compound; system; functional; F kinetic energy perpendicular to the surface at 6.14 fs [eV]; F kinetic energy perpendicular to the surface at 12.94 fs [eV]; F kinetic energy perpendicular to the surface at 19.26 fs [eV]; F kinetic energy perpendicular to the surface at 27.61 fs [eV]; F kinetic energy perpendicular to the surface at 36.56 fs [eV]; F kinetic energy perpendicular to the surface at 45.56 fs [eV]
initially bare monoclinic HfO2(-111), then modified (added HF: 1.5 per nm²); recoil ejection of F from the surface, kick along the outward normal to the F atom, which has 1 F-Hf bond to the surface and lies 0.07 Å below the highest atom, 1.31 nm² cell at 0 K, one trajectory after a recoil of 8.014 eV; r2SCAN molecular dynamics; 6.84; 5.40; 4.48; 3.70; 3.16; 2.82